Calculated properties

Crystal	System	Functional	Remark	Mean F-Hf ICOHP for added F bonded to 2 Hf [eV]	Mean ICOBI per F–Hf bond, added F with 2 Hf neighbors
aminated monoclinic HfO2(001), with 3.8 bridging NH2 and 3.8 bridging OH per nm², after adsorbing 1.9 HF per nm²	1.05 nm² cell	r²SCAN+rVV10	a rebuilt layer, which a real surface needn't reach; from a provisional projection; the starting surface has a lower form	-3.70	0.37